monoclinic HfO2 (space group P21/c), Sn on Hf's site next to W on Hf's site, charge -2, spin 1, about C1 symmetry, nucleus: W with 7 O at 1.97 to 2.21 Å, part of the defect and with the most spin; DD-PBE0 on HSE06 geometries (remark: transition-metal guests' couplings missed their lab check; much of the isotropic part may be the PAW potential's error; the PAW potential made test molecules' isotropic parts too large; the orbital term is left out, and may be large; the isotropic part lacks core polarization); A_iso(¹⁸³W) -196 MHz